At the hybrid DFT (HSE06) level, vacancy-mediated La diffusion on the Y sublattice in bixbyite yttrium(III) oxide (path: the lowest for long-range travel, charge -3) (remark: a rival form or path lies close; not checked against measurements) shows a migration volume (positive if pressure raises the barrier) of -0.3 Å³, a slope of the migration barrier with tensile biaxial strain in the (001) plane (minimum over orientations) of -138 meV/%, a slope of the migration barrier with tensile biaxial strain in the (001) plane (maximum over orientations) of 138 meV/%, a slope of the migration barrier with tensile strain under uniaxial stress along [110] (minimum over orientations) of -142 meV/% and a slope of the migration barrier with tensile strain under uniaxial stress along [110] (maximum over orientations) of 88 meV/%. At the hybrid DFT (HSE06) level, vacancy-mediated F diffusion on the O sublattice in wurtzite beryllia [No. 186] (path: the lowest for long-range travel within one plane, charge +1) (remark: a rival form or path lies close; not checked against measurements) shows a migration volume (positive if pressure raises the barrier) of 4.3 Å³, a slope of the migration barrier with tensile biaxial strain in the (001) plane of -115 meV/%, a slope of the migration barrier with tensile strain under uniaxial stress along [100] (minimum over orientations) of -63 meV/% and a slope of the migration barrier with tensile strain under uniaxial stress along [100] (maximum over orientations) of -3 meV/%.